Q: What does PBEsol ΔSCF on r2SCAN+rVV10 geometries give for a surface Ti atom (bonded to 6 N; 2.3 Å below the surface's top heavy atom; one of 12 alike) of bare TiN(111), ending in Ti (remark: its lab check passed, but had no case like this; its calibration, in a metal, may not carry over)?
A: The binding energy of the Ti 2p3/2 photoemission line (zero at the Fermi level, calibrated using one measured line) is 454.69 eV.

Q: What does PBEsol ΔSCF on r2SCAN+rVV10 geometries give for a surface Ti atom (bonded to 6 Si, and to O of the adsorbate; level with the adsorbate-free surface's top heavy atom) beside reacted N2O (split into N2 (on Ti) and O (on Si and Ti)) on clean C54-TiSi2(001) slab (surface coverage 0.64 nm⁻²) (remark: its lab check passed, but had no case like this; the thin slab distorts; the surface is metastable, as it has a lower form; its calibration, in a metal, may not carry over; other products may be lower)?
A: The binding energy of the Ti 2p3/2 photoemission line (zero at the Fermi level, calibrated using one measured line) is 454.09 eV.